Calculated properties

Formula & Symmetry & System & Functional & Remark & Classical electron trapping barrier from configuration-coordinate potential energy curves, defect charge -4 before capture [eV] & Marcus activation energy for electron capture by the defect in charge state -4 [eV] \\
\hline
monoclinic HfO2 & P21/c & Re on Hf's site, net spin 1 μB at charge -4 and 0 μB at charge -5 & DD-r2SCAN & an unsure charge correction; such barriers missed their lab check, and real ones can be far lower & 0.00 & 0.00 \\